Calculated properties

## a-Si3N4 surface model with 4.3 NH2 sites and 4.3 NH sites per nm², etch step (*N)Si(OH)3 + H2O(g) + H2O(g) → *NH + H2O(g) + Si(OH)4(g) (H2O breaking the last Si-N back bond, with a second H2O as the proton's relay; once the site has reacted with 2 H2O), Si site with initial Si-O bond lengths of 1.62, 1.64 and 1.64 Å and Si-N of 1.75 Å, cleavage of the 1.75 Å bond, 1.16 nm² surface cell
transition-state theory on rev-vdW-DF2//r2SCAN+rVV10 results
remark: r2SCAN+rVV10 missed its lab check on barriers; a higher saddle may lie on the way; a lower path may exist; its edge-sharing tetrahedra may be unusually reactive; one patch of a glass that a learned potential made; one site of one small amorphous model; the surface is metastable, as it has a lower form
decadic logarithm of the barrier-crossing rate constant in s⁻¹ from the adsorbed state at 25 °C: -25.1
decadic logarithm of the barrier-crossing rate constant in s⁻¹ from the adsorbed state at 250 °C: -9.7
decadic logarithm of the barrier-crossing rate constant in s⁻¹ from the adsorbed state at 600 °C: -1.5

## (001)-oriented silicon with a chemisorbed hydrogen adlayer (2×1 reconstruction), reaction Ga(CH3)3(g) + H* → Ga(CH3)2* + CH4(g) (exchange with a surface group; the two bonds swap partners) at a surface Ge atom next to Si, lateral cell size 2.36 nm²
transition-state theory on HSE06-D3(BJ)//r2SCAN+rVV10 results
remark: not checked against measurements
decadic logarithm of the unimolecular rate constant (s⁻¹) for reaction of the adsorbed complex at 800 °C: 7.9
decadic logarithm of the unimolecular rate constant (s⁻¹) for reaction of the adsorbed complex at 1000 °C: 8.6

## α-cristobalite SiO2(101) with 4.9 NH2 per nm², etch step (*O)3SiF + HCl(g) → (*O)2SiClF + *OH (HCl breaking the Si-O back bond), 1.63 nm² cell
transition-state theory on HSE06-D3(BJ)//r2SCAN+rVV10 results
remark: r2SCAN+rVV10 missed its lab check on barriers; a proton is already shared or passed in the adsorbed state; the surface is metastable, as it has a lower form
decadic logarithm of the barrier-crossing rate constant in s⁻¹ from the adsorbed state at 25 °C: -18.3
decadic logarithm of the barrier-crossing rate constant in s⁻¹ from the adsorbed state at 250 °C: -5.0
decadic logarithm of the barrier-crossing rate constant in s⁻¹ from the adsorbed state at 600 °C: 2.2

## bare Ge(001)-2×1 surface, reaction SnCl2(g) → SnCl2* (addition to dangling bonds; the Sn atom bridges the two sites) at neighbouring atoms of two dimers in one row (bare Ge and bare Ge), lateral cell area of 2.56 nm²
transition-state theory on r2SCAN+rVV10 results
remark: this method missed its lab check on barriers; a barrierless path may exist; a lower path may exist; the saddle may be that of another motion
log k (base 10, s⁻¹) referenced to the adsorbed state, T = 300 °C: 8.3
log k (base 10, s⁻¹) referenced to the adsorbed state, T = 400 °C: 9.0
log k (base 10, s⁻¹) referenced to the adsorbed state, T = 500 °C: 9.5